Calculated properties

## rhombohedral LaAlO3 (space group R-3c, #167), Mg–Si defect pair (MgAl–SiAl), charge 0, atom: Mg with 6 O at 1.99 to 2.06 Å, part of the defect
r2SCAN ΔSCF results
remark: such values missed their lab check, which had only other elements; the frozen core may make Mg's shifts 10 to 20% too large
Mg 2p core-level shift with respect to Mg_Al in the -1 charge state: 0.26 eV
Mg 2p initial-state CLS vs. Mg_Al (q = -1): 0.25 eV
final-state screening term in ΔEB(Mg 2p) relative to Mg_Al(q = -1): 0.01 eV

## MgO, Pb atom occupying a Mg lattice site (PbMg), charge 0, atom: Mg with 6 O at 1.95 to 2.13 Å, 4.3 Å from the defect
PBEsol ΔSCF on r2SCAN geometries results
remark: such values missed their lab check, which had only other elements; the frozen core may make Mg's shifts 10 to 20% too large
ΔEB(Mg 2p) relative to the perfect crystal: -0.35 eV

## GaP, Mg–S defect pair (MgGa–SP), charge 0, atom: Mg with 3 P at 2.45 Å and 1 S at 2.47 Å, part of the defect
HSE06 ΔSCF on r2SCAN geometries results
remark: such values missed their lab check, which had only other elements; one k-point can split like atoms by about 0.3 eV; the frozen core may make Mg's shifts 10 to 20% too large
Mg 2p core-level shift with respect to Mg_Ga in the -1 charge state: 0.80 eV

## InP, Mg–H defect pair (Mg_In–H_i), charge 0, atom: Mg with 1 H at 2.06 Å and 3 P at 2.44 to 2.45 Å, part of the defect
r2SCAN ΔSCF results
remark: such values missed their lab check, which had only other elements; one k-point can split like atoms by about 0.3 eV; the frozen core may make Mg's shifts 10 to 20% too large
Mg 2p core-level shift with respect to Mg_In in the -1 charge state: 0.83 eV
Mg 2p initial-state CLS vs. Mg_In (q = -1): 0.81 eV
final-state screening term in ΔEB(Mg 2p) relative to Mg_In(q = -1): 0.02 eV

## monoclinic Ga2O3, Mg–S defect pair (MgGa–SO), charge +1, on the Ga site with 6 O at 1.94 to 2.07 Å and the O site with 3 Ga at 1.84 to 1.94 Å, atom: Mg with 5 O at 1.97 to 2.11 Å and 1 S at 2.68 Å, part of the defect
PBEsol ΔSCF on r2SCAN geometries results
remark: such values missed their lab check, which had only other elements; the frozen core may make Mg's shifts 10 to 20% too large
Mg 2p core-level shift with respect to Mg_Ga in the -1 charge state: 0.97 eV

## 4H-SiC, Mg–O defect pair (Mg_Si–O_i), 4H polytype, charge 0, on the C site with 4 Si at 1.88 to 1.90 Å and the Si site with 4 C at 1.88 to 1.89 Å, atom: Mg with 1 O at 1.97 Å and 4 C at 2.03 to 2.41 Å, part of the defect
r2SCAN ΔSCF results
remark: such values missed their lab check, which had only other elements; the frozen core may make Mg's shifts 10 to 20% too large
Mg 2p core-level shift with respect to Mg_Si in the -2 charge state: 1.66 eV
Mg 2p initial-state CLS vs. Mg_Si (q = -2): 1.63 eV
final-state screening term in ΔEB(Mg 2p) relative to Mg_Si(q = -2): 0.03 eV

## Cu2O (space group Pn-3m), Mg on Cu's site next to a vacancy of Cu, charge 0, atom: Mg with 4 O at 1.99 to 2.00 Å, part of the defect
HSE06 ΔSCF on r2SCAN geometries results
remark: such values missed their lab check, which had only other elements; the frozen core may make Mg's shifts 10 to 20% too large
Mg 2p core-level shift with respect to Mg_Cu in the +1 charge state: -0.91 eV